Crystal	Space group	Theory	Remark	Result
Mg3InN	Pm-3m, cubic	DFT (LDA)	without LO-TO splitting	highest phonon wavenumber at q = 0 (without LO–TO splitting) 451 cm^-1
BaCaCdSb2	Cmc21, orthorhombic	DFT (r2SCAN)	-	m_e* 0.29 m0
TiNb2WN4	Pmm2, orthorhombic	rev-vdW-DF2	-	computed band gap 0.0 eV
TiPtPd	P4/nmm	vdW-DF2	-	formation enthalpy -0.8 eV/atom